When NH3 adsorbed on Cu(100), with half a layer of Cl in fourfold hollows (c(2×2)) (molecularly adsorbed at 0.99 per nm²) is calculated with r2SCAN+rVV10, the minimum non-bonding separation of adsorbate N from surface Cl is 3.38 angstrom and the largest Δd(N-H) on adsorption is 0.000 angstrom.